{"compound": "amorphous InGaZnO₄ with 6.9 OH groups/nm²", "system": "Cl atom (bonded to B, and to Zn of the surface) of intact adsorbed BCl3, adsorption density 0.86 nm⁻²", "method": "r²SCAN ΔSCF on r²SCAN+rVV10 geometries", "remark": "its lab check passed, but had no case like this; one small patch, and a learned potential made the glass; the surface is metastable, as it has a lower form; a bond of the surface opens", "Cl 2p3/2 XPS peak position on a binding-energy scale zeroed at the adsorbate-free surface's vacuum level and calibrated with one measured line [eV]": 204.00}
{"compound": "gas-phase reaction WO2H2 → WO2H + H", "method": "ωB97M(2)//PBE0-D3(BJ)", "remark": "not checked against measurements", "bond dissociation enthalpy (BDE) at 298 K [kJ/mol]": 339.4}
{"compound": "O vacancy with added 2 H near the interface of nitrided SiO2 on the polar faces of 4H-SiC", "system": "0.9 Å into the amorphous SiO2 from interface 1, the Si face, (0001), of 4H-SiC against nitrided SiO2", "method": "HSE06 hybrid DFT", "remark": "one site in one model", "net magnetic moment (spin only) in charge state +1 [μB]": 1, "highest Hirshfeld atomic spin density, on C, q = +1 [μB]": 0.65}
{"compound": "2H-MoTe₂", "system": "Cl incorporated on the Te sublattice, atoms exchanged with reservoirs of the pure elements", "method": "HSE06 hybrid DFT", "remark": "a lower state may be missing; not checked against measurements", "formation energy for EF in the middle of the band gap [eV]": 0.17, "stable charge state q at midgap EF [e]": 1, "ΔEf(q = +1) with the Fermi energy at the VBM [eV]": -0.43, "ΔEf(q = 0) with the Fermi energy at the VBM [eV]": 0.41}
{"compound": "gaseous InF3(NCMe)", "system": "name: (acetonitrile)trifluoroindium", "method": "ωB97X-D3(BJ)", "zero point energy (ZPE) [eV]": 1.428}
{"compound": "B2 ScPd", "method": "RPBE", "length of lattice vector a [Å]": 3.3479, "measured": "a = 3.282 Å (CsCl type)"}
{"compound": "gaseous IrO2(OH)", "system": "name: hydroxodioxoiridium", "method": "PBE0-D3(BJ)//ωB97X-D3(BJ)", "S–T gap E_triplet − E_singlet (without ZPVE) [eV]": 0.44}
{"compound": "the reaction BHBr* → BH* + Br* on Mo(321)", "method": "rev-vdW-DF2", "B-Br separation at the saddle point for the dissociating bond [Å]": 2.25, "imaginary frequency of the transition state (magnitude, rigid slab) [1/cm]": 82, "net atomic Bader charges summed over the adsorbate in the transition state [e]": -0.87, "zero-point energy correction to the forward activation energy [eV]": -0.02}
{"compound": "hydroxyl-terminated alpha-Al₂O₃(11̄02) with 4.1 terminal and 4.1 bridging OH groups per square nanometer", "system": "C atom (in C3H9Si; bonded to 3 H and Si; one of 3 alike) of the adsorbed product of the step O-H* + SiMe3(NMe2) → O-SiMe3* + HNMe2, adsorption density 0.82 nm⁻²", "method": "PBEsol ΔSCF on r²SCAN+rVV10 geometries", "remark": "not checked against measurements; the product may have lower forms", "EB(C 1s) − EB(C 1s of C bonded to 3 H and one Si in SiMe3(NMe2) gas) [eV]": -1.05}
{"compound": "bare Ru(0001)", "system": "reaction RuO4 → RuO3* + O* at a full inhibitor layer of CF3COOH (bound by CF3COOH → C2O2F3* + ½ H2; 6.3 per nm²), less one molecule per cell,, 1.57 nm² cell, gas at 10 Pa", "method": "transition-state theory on r²SCAN+rVV10", "remark": "not checked against measurements; from a constrained structure, not a true saddle; the inhibitors move aside, over an unknown barrier; the rate leaves out the wait in a deeper state, so may be far too fast; the top may be a constrained point on the way into the layer; with estimated vibrations", "log10 of the site-normalized net reaction rate in s⁻¹ at 150 °C, with competing channels neglected": -5.0, "log10 of the site-normalized net reaction rate in s⁻¹ at 250 °C, with competing channels neglected": -4.0, "log10 of the site-normalized net reaction rate in s⁻¹ at 350 °C, with competing channels neglected": -3.2}
{"compound": "GaN(0001), with three Cl for every four top Ga atoms", "system": "etch step *GaCl2 + *N + HF(g) + HF(g) → *GaCl2-F + *N-H + HF(g) (HF splitting its H-F bond over GaCl2 and N, with a second HF as the proton's relay), A = 1.05 nm² per surface cell", "method": "rev-vdW-DF2//r²SCAN+rVV10", "remark": "not checked against measurements; a better way to the gas may need less; other bonds change too; the polar slab has an unscreened field; the product isn't quite the equation's", "desorption energy of the product molecule [eV]": 0.09}
{"compound": "H_i defect in amorphous In-Ga oxide, cation ratio In:Ga = 1:2", "system": "sample #4 (180 atoms), Fermi level at the CBM, relative to ½H₂", "method": "r2SCAN meta-GGA", "remark": "a learned potential made the glass; the activation energy is too high, to judge by measurements", "combined formation (lowest) and long-range migration energy, E_f + Eb, in the +1 charge state [eV]": 0.35}
{"compound": "Ti-substituted HfO₂ (monoclinic, P21/c) with a Ti cation fraction of 18.8%", "system": "unstressed, disorder represented by a single Hf₂₆Ti₆O₆₄ quasirandom cell", "method": "DFT-LDA", "remark": "not checked against measurements", "mean optical dielectric constant": 5.41}
{"compound": "hydrogen-passivated Si(111) surface with one H per outermost Si atom", "system": "N atom (in F2N; bonded to 2 F, and to Si of the surface) of reacted NF3 (split into F2N (on Si) and F (on Si)), adsorption density 0.87 nm⁻²", "method": "r²SCAN ΔSCF on r²SCAN+rVV10 geometries", "remark": "other products may be lower; less sure, as electrons probably drifted into a level that the hole pulls down", "N 1s XPS peak position on a binding-energy scale zeroed at the adsorbate-free surface's vacuum level and calibrated with one measured line [eV]": 406.50}
{"compound": "intermediate of the gas-phase reaction HfCpCl3 + HOSiH2OSiH2OH → Hf(OSiH2OSiH2OH)Cl3 + CpH", "system": "singlet, whose only reacting bonds are the old Hf-C and the old H-O and the new Hf-O and the new H-C; path: direct proton transfer from the second OH; second reactant: a molecular model of a pair of neighbouring silanols; surface modeled: silica", "method": "ωB97X-D3(BJ)", "Hf-O internuclear distance for the bond formed in going from reactants to products [Å]": 2.32, "MBO of the Hf–O bond that forms in the reaction": 0.34, "H-C internuclear distance for the bond formed in going from reactants to products [Å]": 1.10, "MBO of the H–C bond that forms in the reaction": 0.91, "H-O internuclear distance for the bond formed in going from reactants to products [Å]": 3.67, "MBO of the H–O bond that forms in the reaction": 0.00}
{"compound": "(101) surface of α-cristobalite SiO₂ with a single-silanol density of 4.9 nm⁻²", "system": "O atom (in a molecule with no bond to the surface; bonded to H and C; donating an H bond to O) of intact adsorbed EtCOOH, adsorption density 0.61 nm⁻²", "method": "r²SCAN on r²SCAN+rVV10 geometries", "Bader charge on O in the ground state [e]": -1.26, "Bader charge on O in the core-hole state, including the charge of the hole [e]": -0.74, "Bader electron gain ΔN of the adsorbate in response to core ionization (overestimates the transferred charge)": 0.11}